Task: estimate the r2SCAN meta-GGA result for V9Ti2Re (space group Cmmm) (+1% biaxial strain in the (010) plane).
Answer: longest distance from V to its first shell of neighbours 3.222 Å and strain normal to the (010) plane -1.275 %

Q: What does HSE06 hybrid DFT give for VLiMgO4 (space group Cmcm) (at 5 GPa)?
A: The longest distance from V to its first shell of neighbours is 1.728 Å and the change in volume is -4.295 %.